silver tantalum oxide (AgTa3O8) (P21/c) was studied in r2SCAN meta-GGA, where its calculated energy gap equals 2.62 eV.